Simulation summary

Experiment gives CuCl (F-43m) a density of 4.14 g/cm³ (cubic, 298 K) and a cohesive energy of 3.1 eV per atom. With r2SCAN+rVV10, we obtain for zinc blende CuCl a mass density of 4.36 g/cm^3 and a cohesion energy of 3.30 eV atom⁻¹.

Calculations on PbPt2I6 (space group C2/m) with r2SCAN+rVV10 yield a mass density of 6.52 g/cm^3 and a cohesion energy of 2.91 eV atom⁻¹.

With PBE, we obtain for double perovskite IrLa₂LiO₆ a mass density of 7.51 g/cm^3, an energy above the lowest-energy combination of other phases of -58 meV atom⁻¹, a cohesion energy of 5.96 eV atom⁻¹ and a N(E_F) of 0.45 per eV per atom.

Calculations on HgNa₄Sb₂ (space group R3̄m) with r2SCAN+rVV10 yield a mass density of 3.85 g/cm^3, an energy above the lowest-energy combination of other phases of 24 meV atom⁻¹ and a cohesion energy of 2.00 eV atom⁻¹.